DFT results

| Crystal | Case | Functional | Remark | Bond dissociation energy at 0 K [eV] |
|---|---|---|---|---|
| gas-phase dissociation EtC≡CEt → CH3CHCCCH2CH3 + H | parent molecule: 3-hexyne | PBE0-D3(BJ)//ωB97X-D3(BJ) | not checked against measurements | 3.48 |